crystal, space group, case, functional, superconducting temperature with 0.05 holes per atom [K], superconducting temperature by anisotropic theory with 0.05 holes per atom [K], electron-phonon coupling λ with 0.05 holes per atom, logarithmic mean energy of the phonons that couple with 0.05 holes per atom [meV]
tetragonal GaCu2BS4, "I-4, No. 82", "carriers: holes, per-atom: 0.05", DFT-PBEsol, 0.0, 0.0, 0.22, 21.9